DFT results

With r²SCAN with spin-orbit coupling, we obtain for I1 Sb2 Te1 (space group No. 166) an E_inv (r2SCAN, negative for inverted bands) of -0.24 eV.